Simulation summary

formula & symmetry & theory & result \\
\hline
Ba2OS & Pnma & r²SCAN+rVV10 & hydrostatic pressure coefficient of the energy gap -14.8 meV/GPa; calculated volume deformation potential of the band gap aV 0.60 eV; bulk modulus −V(∂P/∂V) 40.7 GPa \\
AgCrP2Se6 & C2 & r²SCAN+rVV10 & hole effective mass along the b axis 0.59 m₀; [101] hole mass 0.63 m₀; effective hole mass 6° away from the [10−1] direction 5.1 m₀ \\
SbAsTe3 & Pnma & HSE06 hybrid DFT & calculated min. direct gap 0.83 eV; calculated Eg (with SOC) 0.57 eV; calculated minimum vertical band gap in the presence of SOC 0.63 eV \\
Ca-Ag-Sn compound CaAgSn3 & Cm & r2SCAN meta-GGA & formation energy -0.2 eV atom⁻¹ \\
C10H22Cl4N2Pd & P21/c & r²SCAN+rVV10 & electron occupation of the 2p subshell per carbon atom 3.0; band center ε_2p − E_VBM of occupied C states -5.15 eV; electron occupation of the 3p subshell per chlorine atom 5.5; band center ε_3p − E_VBM of occupied Cl states -2.07 eV \\
iron tantalum telluride Fe2TaTe3 & P21/m & r²SCAN+rVV10 & average Bader volume per Fe atom 13.0 Å3; average Bader volume per Ta atom 15.4 Å3; average Bader volume per Te atom 33.9 Å3 \\
Zr4O & Cmce & r2SCAN meta-GGA & shortest Zr–O bond length 2.26 Å \\
CaTi(PO4)2 & P-3m1 & r2SCAN meta-GGA & hydrostatic pressure coefficient of the energy gap 26.2 meV/GPa; calculated volume deformation potential of the band gap aV -2.36 eV; calculated logarithmic volume derivative of the minimum direct bandgap -1.46 eV; bulk modulus −V(∂P/∂V) 90.2 GPa \\